DFT results

According to GGA-PBEsol, Eu₂InBi₅ [I4/mmm, #139] (remark: not the ground state) has a density of states within about 0.2 eV of the Fermi level of 0.787 states/eV per atom, a spin polarisation near the Fermi level of 35.68 %, a shear modulus (Hill average) of 15.69 GPa, a Young's modulus (Hill average) of 42.65 GPa, an elastic constant C11 of 79.56 GPa and an elastic constant C12 of 30.37 GPa.

According to GGA-PBEsol, BaPtPb₃ [I4mm, #107] (remark: doubtful) has a density of states within about 0.2 eV of the Fermi level of 0.360 states/eV per atom.

At the HSE level, Pt₂Al₃ [P6₃/mmc, #194] (under an applied pressure of 9 GPa) shows a density of states within about 0.2 eV of the Fermi level of 0.327 states/eV per atom.

According to GGA-PBEsol, Co₄AgRu₅ [P4/mmm, #123] has a density of states within about 0.2 eV of the Fermi level of 1.252 states/eV per atom, a spin polarisation near the Fermi level of -6.93 % and a largest spin moment on one atom of 0.888 μB.

According to WC, SmIrAl₆ [P4/mmm, #123] (remark: not the ground state) has a density of states within about 0.2 eV of the Fermi level of 1.395 states/eV per atom, a spin polarisation near the Fermi level of 74.70 % and a largest spin moment on one atom of 5.567 μB.

According to LAK, CrFe₃ [R3̄m, #166] (remark: doubtful) has a density of states within about 0.2 eV of the Fermi level of 0.681 states/eV per atom, a mean Fermi velocity of 3.162 10⁵ m/s, a spin polarisation near the Fermi level of 25.60 % and a largest spin moment on one atom of 2.588 μB.

At the r²SCAN level, Co4AuSn5 [P4/mmm] (on the lattice of Co4AuGa5) shows a density of states within about 0.2 eV of the Fermi level of 0.506 states/eV per atom, a spin polarisation near the Fermi level of -43.24 % and a largest spin moment on one atom of 0.641 μB.

At the r²SCAN level, MoAg [R-3m] shows a density of states within about 0.2 eV of the Fermi level of 0.741 states/eV per atom and a mean Fermi velocity of 6.153 10⁵ m/s.